Computed values

At the PBEsol on r2SCAN+rVV10 geometries level, an unsupported 5-cation-layer (111) slab cleaved from ferroelectric o-Hf0.5Zr0.5O2 (Pca21) (polar axis c, Hf and Zr in alternate planes, in-plane lattice relaxed, with areas as cut, with 1 × (OH⁻ added on the positive face and H⁺ added on the negative face) per 45 Å² cell) (remark: not checked against measurements; sensitive to the arrangement of H) shows a vacuum level at the polarization's positive face minus that at its negative face of 0.11 eV. At the r2SCAN+rVV10 level, a free-standing (111) film of 5 cation layers cut from polar orthorhombic (Pca21) HfO2 (polar axis c, with 4 × (O replaced by NH) on each face per 45 Å² cell) (remark: not checked against measurements; sensitive to the arrangement of H) shows a vacuum level at the polarization's positive face minus that at its negative face of -1.62 eV and a change in ionisation energy from the bare film (from the bulk band edge, mean of both faces) of -1.80 eV. According to PBEsol on r2SCAN+rVV10 geometries, an unsupported 8-cation-layer (101) slab cleaved from ferroelectric o-ZrO2 (Pca21) (P ∥ c, 2 H2O(ads) per face and 1 H⁺ transferred (+ face → − face) per 37 Å² cell) (remark: not checked against measurements; sensitive to the arrangement of H) has a vacuum level at the polarization's positive face minus that at its negative face of 0.92 eV.